At the GGA-PBEsol level, AlN in the flat-layer P6_3/mmc-type hexagonal structure (planarity imposed), with Be on 4.17% and Ge on 4.17% of cation sites (zero pressure, one Al₄₄Be₂Ge₂N₄₈ SQS) (remark: not checked against measurements) shows an a-axis length of 3.283 angstrom and a unit-cell dimension along the c axis of 4.175 angstrom.
At the r²SCAN with half a core hole level, an O atom (of a hydroxyl; neighbours Zn at 2.02 Å (which has 5 O), In at 2.17 Å (6 O), Zn at 2.18 Å (5 O); H at 0.981 Å; 0.98 Å from the defect) at interstitial H (charge +1; as a hydroxyl; nearest metals Zn at 2.4 Å, Ga at 2.4 Å, In at 2.4 Å, Zn at 2.6 Å and In at 2.7 Å) in amorphous mixed oxide of indium, gallium and zinc in the atomic proportions 2:1:3 (remark: such values missed their lab check; a learned potential made the glass; includes a lasting rearrangement of the glass) shows an O K-edge XAS onset shift vs. the same atom in the defect-free structure of 2.37 eV and an O K-edge absorption centroid shift relative to the same atom without the defect of 1.55 eV.
At the HISS level, interstitial H in the near-interface region of a pseudomorphic Al₀.₂₅Ga₀.₇₅As/GaAs(001) heterostructure (5.6 Å into the Al0.25Ga0.75As from interface 1, bonded to 1 As + 1 Ga at charge +1, bonded to 1 Al at charge -1) (remark: one site in one model; its depth differs with its charge; the same calculation in HSE06 missed its lab check) shows a +1/-1 trap level above the GaAs valence band edge of 0.88 eV.
At the RPBE on r²SCAN geometries level, a Sc dopant on a Ta site (ScTa) in Ta₄N₃ in I4/mmm (B1-derived structure with ordered vacancies, energetically preferred inequivalent site) (remark: not checked against measurements) shows a dissolution energy of Sc with elemental bulk Sc and Ta as reference states of -1.84 eV.
According to HSE, a C atom (bonded to 1 H at 1.09 Å and 3 Si at 1.99 to 2.02 Å; 2.9 Å from the defect's centre; 0.9 Å into the amorphous SiO2 from the interface at the Si face (0001) of 4H-SiC) at interstitial H (charge -1; 0.7 Å into the amorphous SiO2 from the interface at the Si face (0001) of 4H-SiC) in a stack of nitrided SiO₂ layer on the basal faces of 4H-SiC (remark: one small model of the interface) has a ground-state IAO charge of C of -0.87 e.
At the DD-PBE0 on HSE06 geometries level, an Ir dopant on a Si site (IrSi) in quartz (SiO₂) in P3₂21 (charge -2, spin 1/2, about C1 symmetry, nucleus: Ir with 4 O at 1.98 to 2.05 Å, part of the defect and with the most spin) shows a site spin magnetisation (Voronoi-cell integration) of 0.827 electrons.
According to PBEsol + harmonic transition-state theory on rescaled r²SCAN geometries and vibrations, Nᵢ diffusion in MoP in P-6m2 (direction of maximum diffusivity, lying in (001), in 1 bar NH₃ + 1 bar H₂, extrapolated from the dilute limit ignoring compound formation) (remark: not checked against measurements) has a log₁₀[Φ/(atoms m⁻¹ s⁻¹)] at 100 °C of -50.2, a log₁₀[Φ/(atoms m⁻¹ s⁻¹)] at 400 °C of -17.2 and a log₁₀[Φ/(atoms m⁻¹ s⁻¹)] at 800 °C of -1.7.
According to PBEsol on rescaled r²SCAN geometries, an extra Ar atom in amorphous WN (in one cell, at the highest saddle of the easiest endless path, with nearby atoms W 2.22, N 2.35, N 2.41, W 2.47, N 2.54 Å away, without zero-point energy) (remark: not checked against measurements; a most stable site has a host atom moved to another place, and a lower one may have been missed; for H in metallic glasses such barriers are mostly above the measured ones; a learned potential made the glass) has an E_a,diff of 4.68 eV.
At the PBEsol on HSE06 geometries level, a defect pair of a Si dopant on a Hf site and a Zr dopant on a Hf site (SiHf–ZrHf) in polar orthorhombic HfO₂ in Pca2₁ (charge -1, spin 1/2, about C1 symmetry, nucleus: O with 1 Si at 1.68 Å and 2 Hf at 2.17 to 2.22 Å, 1.68 Å from the atom with the most spin) (remark: the electron may be partly the host's own) shows an isotropic hyperfine interaction with the oxygen-17 nucleus of -64.6 MHz, an axial component of the ¹⁷O hyperfine tensor, (A∥ − A_iso)/2 of -9.87 MHz and a site spin magnetisation (Voronoi-cell integration) of 0.065 electrons.
At the r²SCAN with half a core hole level, an O atom (neighbours Ga at 1.90 Å (which has 4 O), Ga at 1.98 Å (5 O), In at 2.20 Å (5 O), In at 2.23 Å (5 O); 2.24 Å from the defect) at an O vacancy (charge +2; the missing O was bonded to 3 In; nearest metals In at 1.9 Å, In at 2.3 Å, In at 2.3 Å, Ga at 3.0 Å and Ga at 3.5 Å) in amorphous InGaZnO4 (cooled at 3 K/ps) (remark: such values missed their lab check; a learned potential made the glass) shows an O K-edge XAS onset shift vs. the same atom in the defect-free structure of -0.04 eV and an O K-edge absorption centroid shift relative to the same atom without the defect of -0.45 eV.
At the r²SCAN+rVV10 on rescaled r²SCAN geometries level, He bound to the Al vacancy in RhAl in Pm-3m (He coordinated by 8 Rh and 6 Al, vacancy formation energy included, He referenced to He gas and removed Al to elemental Al) (remark: not checked against measurements) shows a solution energy without ZPE correction of 3.80 eV and a solution energy including r2SCAN zero-point energy of 3.89 eV.
According to r²SCAN, V_Zn at the a-type TED in ZnO in P6₃mc (Burgers vector 1/3⟨11-20⟩, line along [0001], glide plane (1-100), core structure: 8 ring, one defect per 10.4 Å of line) (remark: not checked against measurements) has a (0/-1) transition level above the bulk valence band maximum for the defect at the dislocation core of 0.25 eV, a (-1/-2) transition level above the bulk valence band maximum for the defect at the dislocation core of 0.89 eV, a charge transition level ε(0/-1) in the bulk, relative to the VBM of 0.21 eV and a charge transition level ε(-1/-2) in the bulk, relative to the VBM of 0.54 eV.
According to r²SCAN, a defect pair of a F dopant on a S site and an O dopant on a S site (FS–OS) in 2H-MoS₂ in P6₃/mmc (2H polytype, at the measured lattice, charge -1, Cs symmetry, local vibrational mode: the 2nd highest of 4) (remark: may lie within the host's longitudinal optical band) has a fractional contribution of the defect's oxygen atom to the kinetic energy of the mode of 0.87, a fraction of the mode's kinetic energy on a Mo atom 2.06 Å from the defect's O atom of 0.05, a fraction of the mode's kinetic energy on a Mo atom 2.07 Å from the defect's O atom of 0.05 and an angle of the mode eigenvector to the crystallographic c axis at the defect's oxygen atom of 89 degrees.
According to binary-encounter-Bethe (BEB) theory on Hartree-Fock orbitals with an ωB97M-V threshold, gaseous TaCl3(OiPr)2 (name: trichlorodiisopropoxotantalum) (remark: not checked against measurements) has a σ_ion (total, electron impact, 100 eV) of 29.7 Å², a σ_ion (total, electron impact, 200 eV) of 23.9 Å², a σ_ion (total, electron impact, 500 eV) of 14.2 Å² and a σ_ion (total, electron impact, 1000 eV) of 8.61 Å².
At the optB88-vdW//rev-vdW-DF2 level, the reaction Si₂H₆* + Br* → SiH₃SiH₂* + HBr* on Si-terminated NbSi₂(10-12) precovered with 6.5 Br per nm² (surface cell area 1.53 nm²) (remark: the same calculation in rev-vdW-DF2 missed its lab check on clean surfaces' barriers; the barrier may be too high, as the path starts above the reactants' lowest state; the surface itself rearranges; the layer rearranges into a higher form than its reference, and a lower one may exist; it binds differently on the clean surface; the clean surface's value is doubtful) shows a change in transition-state energy from the clean surface, with both energies relative to the gas of 1.90 eV.
According to G0W0@ωB97X-D3(BJ)//ωB97X-D3(BJ), gaseous SiCl3(hmds) (name: (bis(trimethylsilyl)amino)trichlorosilane) (remark: not checked against measurements) has a binding energy of occupied level 17 counted down from the HOMO, degenerate levels counted once of 22.1 eV, a binding energy of occupied level 18 counted down from the HOMO, degenerate levels counted once of 23.1 eV, a binding energy of occupied level 19 counted down from the HOMO, degenerate levels counted once of 25.1 eV, a binding energy of occupied level 20 counted down from the HOMO, degenerate levels counted once of 25.4 eV and a binding energy of occupied level 21 counted down from the HOMO, degenerate levels counted once of 26.6 eV.